Calculated properties

Task: estimate the MEAM (force field) result for Fe3CoMnNi in P4mm.
Answer: volume 11.7 Å³ per atom